[PBEsol ΔSCF on r²SCAN+rVV10 geometries] Si(100)-p(2×2) (clean, buckled dimers), surface Si atom (bonded to 3 Si, and to N of the adsorbate; 0.2 Å below the adsorbate-free surface's top heavy atom) beside the adsorbed product of the step Hf(NEtMe)4 → Hf(NEtMe)3* + NEtMe*, coverage 0.85 per nm² (remark: its lab check passed, but had no case like this; the product may have lower forms): Si 2p3/2 BE (vs. E_vac of the adsorbate-free surface, one-point calibration to experiment) = 104.56 eV, Si 2p3/2 binding energy shift relative to the substrate peak = 0.22 eV
[r²SCAN ΔSCF on r²SCAN+rVV10 geometries] a-SiO₂ with CH₃ bonded to surface Si at 4.1 groups/nm², surface Si atom (bonded to 2 O and C, and to I of the adsorbate; 1.8 Å below the adsorbate-free surface's top heavy atom) beside reacted HfI4 (split into HfI3 (on O) and I (on Si)), coverage 0.69 per nm² (remark: its lab check passed, but had no case like this; one small patch, and a learned potential made the glass; other products may be lower): Si 2p3/2 BE (vs. E_vac of the adsorbate-free surface, one-point calibration to experiment) = 107.18 eV, Si 2p3/2 binding energy shift relative to the substrate peak = -0.91 eV, initial-state term of ΔEB(Si 2p3/2) relative to the substrate line = -0.29 eV, final-state contribution to the Si 2p3/2 core-level shift relative to the substrate peak = -0.62 eV